Simulation summary

[DFT-HSE06] Sr₃BO₃P (P6₃/mmc, hexagonal): computed bandgap = 2.91 eV